First-principles data

Crystal; Space group; Case; Theory; Result
Sr2Pd4ZnSi3; P-4m2; Bi-for-Si substitution (Bi_Si) (4-fold site), sublattice concentration 1/12; r2SCAN-L; density of states N(E) averaged over approximately E_F ± 0.4 eV 0.490 states/eV per atom
A15 Nb3Sn; Pm-3n; Pd-for-Nb substitution (Pd_Nb), sublattice concentration 1/24; r2SCAN; "a-axis lattice constant 5.292 Å; mean dopant-site bond length (CN = 14) 3.095 Å; lattice volume change on a per-atom basis -0.680 %"
HgB2SnO6; R-3; neutral B-on-Hg antisite, 40-atom cell, from the pure elements; PBEsol; defect formation enthalpy ΔH_f -0.34 eV
TiPd; -; (010) film, about 11 Å thick (on the ordered crystal's own axes); HISS; density of states N(E) averaged over approximately E_F ± 0.2 eV 0.665 states/eV per atom